According to r²SCAN, La5Si2HI (I4/mcm, tetragonal) has an energy of formation of -0.76 eV per atom.

According to r2SCAN+rVV10, RbLa3In2Te3 (P3m1) has an energy of formation of -1.41 eV per atom.

According to r²SCAN, Dy3YN4 (P63/mmc, hexagonal) has an energy of formation of -1.88 eV per atom.

According to r²SCAN, Sr2Hf3N5 (R-3m) has an energy of formation of -1.68 eV per atom.

At the HSE level, Ir2PtIn2S2 (C2/m, monoclinic) shows an energy of formation of -0.51 eV per atom.

According to r²SCAN, Cu3Cd2Zn2Al3Te8Se2 (C2, monoclinic) has an energy of formation of -0.52 eV per atom.

At the r²SCAN level, ordered In0.5Al0.5N (Pna21, orthorhombic) shows an energy of formation of -0.86 eV per atom.

At the r2SCAN+rVV10 level, Sr2MnO3I (P4/nmm, tetragonal) shows an energy of formation of -2.58 eV per atom.

According to r²SCAN, Y16InSi11 (P-4, tetragonal) has an energy of formation of -0.79 eV per atom.

According to HSE, Mg2HfZrO6 (R3, rhombohedral) has an energy of formation of -3.23 eV per atom.

According to HSE, wurtzite ZnS has an energy of formation of -0.97 eV per atom. Measurements on ZnS (β, F-43m) find a formation enthalpy of -203 kJ/mol, or -1.05 eV/atom.

At the r²SCAN level, Co3AlSi4 (R-3m) shows an energy of formation of -0.42 eV per atom.